DFT results

Crystal, Case, Functional, Remark, Mean bond length of OH bound to 1 cation (at the polarization's negative face) [Å], Mean Bader charge of OH bound to 1 cation (at the polarization's negative face) [e], Mean bond length of OH bound to 2 cations (at the polarization's negative face) [Å], Mean Bader charge of OH bound to 2 cations (at the polarization's negative face) [e], Mean Bader charge of H2O bound to no cations (at the polarization's negative face) [e], Mean bond length of H2O bound to 1 cation (at the polarization's negative face) [Å]
freestanding (111)-oriented film of R3-phase HfO2 (5 cation layers thick), "indexed on a 5.1 × 5.1 × 5.1 Å cell, with 4 H2O taken up on each face per 44 Å² cell, faces named by its polarization as cut", r2SCAN+rVV10, "not checked against measurements; the film left that phase as it relaxed, and what it became depends on the search", 2.09, -0.68, 2.21, -0.70, -0.01, 2.31